Al5PAsSb3 in R3m / TPSS / me* 0.15 m_0
trigonal Bi2PtNi (11-20) surface in P-3m1, no. 164, t_film = 6.4 Å / MACE-MPA-0 (machine-learned potential) / surface formation energy 0.7 J/m²
rhombohedral In4HgP4S in R3m, no. 160 / PBEsol / Debye temperature from elastic constants 264.0 K
orthorhombic SnGa4Pd3Ba2 in C222, no. 21, K(Ba), 1 out of 6 / HSE06 (remark: doubtful: it includes the strain energy of another functional's geometry) / substitution energy E_sub 1.5 eV
hexagonal PtY2Si3 in P6/mmm, no. 191, As(Si), 1 out of 12 / PBEsol / average DOS within approximately ±0.4 eV of the Fermi level 0.331 states/eV per atom
tetragonal Cs2GeI4 (100) surface in I4/mmm, no. 139, t_film = 11.6 Å / PBEsol / ionization potential (IP) 4.7 eV
tetragonal PdKCsH2 (110) surface in I4mm, no. 107, t_film = 6.0 Å / TPSS / theoretical energy band gap 1.5 eV
HfSn2SiO8 in Immm, (001) surface, 10.0 Å film / r2SCAN+D3(BJ) / surface formation energy 1.4 J/m²